DFT results

YLuV2Se8 in I-4, +1.5% biaxial strain in the (001) plane
functional: BLYP
theoretical band-gap energy: 0.20 eV

VW3 in Fm-3m
functional: HSE
theoretical band-gap energy: 0.00 eV